1. Ti2Rh (#139), P = 7.5 GPa: r2SCAN calculated electronic band gap 0.00 eV [measured: Ti2Rh (phase not stated) at ambient pressure: band gap 0 eV (a metal, no gap)]
2. 6H-zinc(II) sulfide (#186), biaxially strained by -2% in the (10-10) plane: HSE06 calculated electronic band gap 3.38 eV [measured: unstrained ZnS (6H, P63mc): band gap 3.84 eV]
3. Mo3Co2NiSi3 (#156): HSE06 calculated electronic band gap 0.00 eV
4. LuCoF5 (#15): HSE06 calculated electronic band gap 5.06 eV
5. Hf2Zr2CN3 (#156), P = 1.5 GPa: LDA calculated electronic band gap 0.00 eV
6. Ca3Nb2O8 (#166): PBEsol0 calculated electronic band gap 6.37 eV
7. Ga3Al3Sb2PAs3 (Cm), -1.5% uniaxial strain along [100]: optB88-vdW calculated electronic band gap 0.79 eV
8. MnRuNi2Al4 (P4/mmm): PBEsol+DMFT calculated electronic band gap 0.00 eV
9. V6C3N (#146): HSE06 calculated electronic band gap 0.00 eV
10. HfNbSeTe3 (#6): HSE06 calculated electronic band gap 0.00 eV
11. W3CrO12 (#8): PBEsol (remark: doubtful: the cells may differ in a second way, such as a distortion that only some of them made, so their differences needn't come from the stated change) calculated electronic band gap 1.17 eV
12. Ta4Ni (#69): r2SCAN+rVV10 calculated electronic band gap 0.00 eV
13. strontium nickelate (#186): r2SCAN calculated electronic band gap 1.65 eV
14. Ti2Pd2GaSb (#40), P = 2.5 GPa: HSE06 calculated electronic band gap 0.89 eV
15. Ta2ZnC (R-3m): TM calculated electronic band gap 0.00 eV
16. MgBeSi2P4 (#82): PBEsol0 calculated electronic band gap 2.49 eV